DFT results

ScSi2NbTe8 (space group Cm) (-1.5% uniaxial strain along [010]) was studied in DFT-PBEsol, where its cell volume per atom equals 26.6 Å³/atom.